PbSrSiO₅ in C2/c, #15
functional: hybrid DFT (HSE06)
calculated E_gap: 3.11 eV